Computed values

TiZr2S5Se (Cm), -2.25% biaxial strain in the (001) plane, other dimensions held; rev-vdW-DF2 (remark: doubtful: the gap is so narrow that the bands may be crossed or inverted); calculated smallest valence-to-conduction band gap at the same k-point 0.395 eV
rutile titanium dioxide (P42/mnm); DFT-r2SCAN; calculated smallest valence-to-conduction band gap at the same k-point 2.211 eV; vs observed: smallest direct gap = 3.2 eV (rutile)
C8H8N2O2 (C2/c), at 4.5 GPa; r2SCAN+D4; calculated smallest valence-to-conduction band gap at the same k-point 2.672 eV
Mo2VReS8 (Imm2); HSE06+D3(BJ); calculated smallest valence-to-conduction band gap at the same k-point 1.859 eV
Al7NAs6 (R3m); DFT-r2SCAN; calculated smallest valence-to-conduction band gap at the same k-point 0.496 eV
BaSrSbCl (R3m); DSH; calculated smallest valence-to-conduction band gap at the same k-point 2.295 eV
beryllium diphosphide (P21/c), -0.5% biaxial strain in the (010) plane; DFT-HSE06; calculated smallest valence-to-conduction band gap at the same k-point 1.761 eV; elastic strain energy 0.548 meV per atom; mean in-plane normal stress in the tension-positive convention -1.062 GPa
RaAgSCl (P4/nmm); TASK; calculated smallest valence-to-conduction band gap at the same k-point 2.603 eV